Calculated properties

formula, case, method, remark, "log10 of the rate of crossing the barrier in s⁻¹ (from the gas at 1 Torr, per free site, 100 °C)", "log10 of the rate of crossing the barrier in s⁻¹ (from the gas at 1 Torr, per free site, 200 °C)", "log10 of the rate of crossing the barrier in s⁻¹ (from the gas at 1 Torr, per free site, 300 °C)", "log10 of the rate of crossing the barrier in s⁻¹ (from the gas at 1 Torr, per free site, 400 °C)", "log10 of the rate constant of crossing the barrier in s⁻¹ (from the adsorbed state, 100 °C)", "log10 of the rate constant of crossing the barrier in s⁻¹ (from the adsorbed state, 200 °C)"
α-cristobalite SiO2(101) surface with 4.9 single silanol groups/nm², "reaction O-Ti(C5H5)(NMe2)2* + H2O → O-Ti(C5H5)(NMe2)(OH)* + HNMe2 (co-reactant's ligand exchange; following O-H* + TiCp(NMe2)3 → O-Ti(C5H5)(NMe2)2* + HNMe2; the grafted Ti is bonded to one O of the surface), periodic cell with a 1.63 nm² cross section", transition-state theory on RPBE//r2SCAN+rVV10, r2SCAN+rVV10 missed its lab check on barriers; a higher saddle may lie on the way; a lower path may exist, -9.7, -7.2, -5.6, -4.5, -2.1, 1.1